First-principles data

We ran PBEsol on AgMg₂GaS₄ (space group I-42m, No. 121) (remark: doubtful) and found that its harmonic average of the effective mass of holes over crystal directions is 2.041 m₀.
We ran PBEsol on CsMg₄P₂As (space group P4/mmm, No. 123) and found that its harmonic average of the effective mass of holes over crystal directions is 1.300 m₀, its Voigt–Reuss–Hill shear modulus is 19.24 GPa, its E_VRH is 47.51 GPa, its C11 is 84.16 GPa and its C12 is 14.49 GPa.
When ordered Sb₂Te₁.₂₅S₁.₇₅ (space group Pm, No. 6) is calculated with r2SCAN+D3(BJ), the harmonic average of the effective mass of holes over crystal directions is 0.590 m₀, the frequency of the highest optical mode at Γ in the computed cell is 319.5 cm^-1 and the formation energy referenced to the Pnma phases of Sb₂S₃ and Sb₂Te₃ is 39.40 meV/atom.
We ran r2SCAN+rVV10 on LaTiBiO₆ (space group P312, No. 149) (remark: doubtful) and found that its harmonic average of the effective mass of holes over crystal directions is 3.740 m₀.
We ran TM on RbAg2H2F (space group I4/mmm) and found that its harmonic average of the effective mass of holes over crystal directions is 0.195 m₀.
When ordered Cd₀.₂Zn₀.₈Se₀.₆Te₀.₄ (space group R3m, No. 160) is calculated with r2SCAN, the harmonic average of the effective mass of holes over crystal directions is 0.299 m₀.
When YAgSe₂ (space group P-3m1, No. 164) is calculated with EV93, the harmonic average of the effective mass of holes over crystal directions is 0.362 m₀.
We ran TASK on Hf₂SiS₆ (space group P-31m, No. 162) and found that its harmonic average of the effective mass of holes over crystal directions is 0.867 m₀.